Calculated properties

Crystal; Symmetry; Case; observed; Theory; Result
Ag1 Al1 Cu1; C2/m; (001) biaxial strain, ε∥ = +3%, ε⊥ = 0; -; r2SCAN; "mean density of states in a window of roughly ±0.2 eV centred on EF 0.237 states/eV per atom; average of the two in-plane principal stresses (tension taken as positive) 6.726 GPa"
alpha-Zr; P6₃/mmc; -; -; r2SCAN; mean density of states in a window of roughly ±0.2 eV centred on EF 0.814 states/eV per atom
Al2 Bi1 Ni4 Sb1; Pm; uniaxial [001] strain of +1%; -; AM05; "mean density of states in a window of roughly ±0.2 eV centred on EF 0.490 states/eV per atom; ΔE vs. the undeformed cell 0.355 meV/atom; longitudinal stress in uniaxial tension (+) or compression (−) 0.752 GPa"
Fe5 Ni2 Pt3; P4/mmm; [100] axis strained by +1.5%, remaining dimensions unchanged; -; PBE; "mean density of states in a window of roughly ±0.2 eV centred on EF 0.700 states/eV per atom; spin polarization P close to the Fermi level -52.50 %; largest atomic spin magnetic moment 2.932 μB"
Cr1 N2 Ta1; Pmm2; -; -; PBE; "mean density of states in a window of roughly ±0.2 eV centred on EF 0.460 states/eV per atom; average Fermi velocity 2.541 10⁵ m/s"
As1 B2 N1; P6̄m2; constrained to the B₂NP lattice; -; LDA; mean density of states in a window of roughly ±0.2 eV centred on EF 0.002 states/eV per atom
Ba2 Cu1 Se3; P6̄; -; -; PBEsol; mean density of states in a window of roughly ±0.2 eV centred on EF 0.934 states/eV per atom
As1 Bi1 Ga2; P4̄m2; at p = 1.5 GPa; -; PBEsol; "mean density of states in a window of roughly ±0.2 eV centred on EF 0.404 states/eV per atom; average Fermi velocity 10.29 10⁵ m/s"
Pb3 Si5; Pmm2; (001) biaxial strain, ε = +1%; -; r2SCAN; "mean density of states in a window of roughly ±0.2 eV centred on EF 0.199 states/eV per atom; ΔE vs. the undeformed cell 1.296 meV/atom; average of the two in-plane principal stresses (tension taken as positive) 0.817 GPa"
WTiP2I2; P-6m2; -; -; MS2; mean density of states in a window of roughly ±0.2 eV centred on EF 1.272 states/eV per atom
Co2CuAl2; R-3m; -3.6% biaxial strain in the (0001) plane, other dimensions held; -; PBEsol; "mean density of states in a window of roughly ±0.2 eV centred on EF 1.101 states/eV per atom; spin polarization P close to the Fermi level -46.42 %; largest atomic spin magnetic moment 0.844 μB"
Ti3PtSi4; Pm; +1.5% biaxial strain in the (010) plane, other dimensions held; -; PBE; "mean density of states in a window of roughly ±0.2 eV centred on EF 0.651 states/eV per atom; ΔE vs. the undeformed cell 5.816 meV/atom; average of the two in-plane principal stresses (tension taken as positive) 4.252 GPa"
rock salt HfN; Fm3̄m; -; shear modulus = 202 GPa (cubic), Young's modulus = 498 GPa (rock salt, orientation average from single-crystal elastic constants), C11 = 679 GPa (rock salt), C12 = 119 GPa (rock salt); PBE; "mean density of states in a window of roughly ±0.2 eV centred on EF 0.315 states/eV per atom; average Fermi velocity 10.58 10⁵ m/s; GH 160.5 GPa; E_Hill 402.0 GPa; elastic constant C11 583.3 GPa; elastic constant C12 113.8 GPa"
HfTaS3Se; P3m1; -2.25% uniaxial strain along [1-100], other dimensions held; -; LDA; mean density of states in a window of roughly ±0.2 eV centred on EF 0.357 states/eV per atom
Hf1 Rh1 Si1; P6̄2m; -; -; PBE; mean density of states in a window of roughly ±0.2 eV centred on EF 0.641 states/eV per atom
Ba2 O6 Os1 Ta1; P4/mmm; -; -; optB88-vdW; mean density of states in a window of roughly ±0.2 eV centred on EF 0.414 states/eV per atom
Fe1 La1 Te3; Pm3̄m; -; -; PBE; "mean density of states in a window of roughly ±0.2 eV centred on EF 1.393 states/eV per atom; spin polarization P close to the Fermi level -64.74 %; largest atomic spin magnetic moment 2.371 μB"
Hf1 S4 W1; Cmmm; at p = 1 GPa; -; LAK; mean density of states in a window of roughly ±0.2 eV centred on EF 0.717 states/eV per atom
Br1 C1 I1 N1 Y2; -; freestanding sheet, constrained to the La₂CNIBr lattice; -; LDA; mean density of states in a window of roughly ±0.2 eV centred on EF 0.210 states/eV per atom
Hf1 Se4 V1; Cmmm; -; -; WC; "mean density of states in a window of roughly ±0.2 eV centred on EF 0.647 states/eV per atom; spin polarization P close to the Fermi level 81.96 %; largest atomic spin magnetic moment 1.288 μB"
C1 Ge4 Pb1 Si4; Imm2; (001) biaxial strain, ε = +3%; -; r2SCAN; "mean density of states in a window of roughly ±0.2 eV centred on EF 0.112 states/eV per atom; ΔE vs. the undeformed cell 15.77 meV/atom; average of the two in-plane principal stresses (tension taken as positive) 4.022 GPa"
Hf1 N4 Nb1 Zr2; Cmmm; -; -; r2SCAN; mean density of states in a window of roughly ±0.2 eV centred on EF 0.354 states/eV per atom
Ge5 Si2 Sn1; P3m1; -; -; PBEsol; mean density of states in a window of roughly ±0.2 eV centred on EF 0.096 states/eV per atom
SrPd2Ge2; I4/mmm; -; -; PBEsol; mean density of states in a window of roughly ±0.2 eV centred on EF 0.548 states/eV per atom